Calculated properties

PBE gives substitutional Au on the Ni site in NiO (space group R3̄m, no. 166) (doped at 1 in 14, biaxially strained by -3% in the (0001) plane) a lattice parameter a of 2.881 Å, a c-axis lattice parameter of 7.695 Å, a mean dopant–neighbour distance over the 6 closest atoms of 2.323 Å and a ΔV_atom/V_atom of 2.807 %.